Calculated properties

Within PET-OMat-S (machine-learned potential), RhV₅Si₂ (P-4m2) (remark: without LO-TO splitting) is found to have a highest zone-center phonon frequency of 368 cm-1. L12 Pt₃Ge was studied in MS2, where its formation energy equals -0.27 eV/atom. InFe₆Si (R-3m) (ferromagnetic) was studied in DFT-HSE06, where its density of states within about 0.2 eV of the Fermi level equals 0.311 states/eV per atom, its spin polarisation near the Fermi level equals -34.38 % and its largest spin moment on one atom equals 2.837 μB. Within DFT-r2SCAN, ordered In₀.₂Al₀.₈As₀.₈Sb₀.₂ (I-4m2) is found to have a volume of 25.2 Å³/atom. Within HSE06+D3(BJ), C₁₂H₁₀Cl₂ZnN₂O₄ (P-1) (with the lattice vectors of C₁₂H₁₀Cl₂HgN₂O₄) is found to have a calculated smallest direct gap of 4.077 eV and a hole mass (harmonic mean over directions) of 3.480 m_e. Within r²SCAN+D3(BJ), C8H6N2O2Te4 (P-1) (+1.5% biaxial strain in the (010) plane) is found to have a lattice constant a of 4.306 Å, a lattice constant b of 6.781 Å, a lattice constant c of 11.70 Å, a density of 3.412 g/cm³, a mean distance to the nearest neighbour of 1.364 Å and a shortest distance from Te to its first shell of neighbours of 2.038 Å. ZnNiAs (F-43m) was studied in PET-OMat-S (machine-learned potential), where its bulk modulus equals 110 GPa. GdMnRuGa2 (I-4m2) was studied in DFT-PBEsol, where its net magnetic moment equals 0.82 μB/atom. Within DFT-PBEsol, ordered Mg₀.₄Hg₀.₄Zn₀.₂Te (I-4m2) is found to have a bulk modulus of 41 GPa. TaHfSe₄ (P-3m1) was studied in rVV10, where its formation energy equals -0.97 eV/atom. MgBeO₂ (I-42d) was studied in RPA@r²SCAN (remark: doubtful: it includes the strain energy of another functional's geometry), where its formation energy equals -2.92 eV/atom. ordered MgSb₀.₅As₁.₅ (Cmc2₁) (pressure: 1 GPa) was studied in M08-HX, where its calculated smallest direct gap equals 3.581 eV.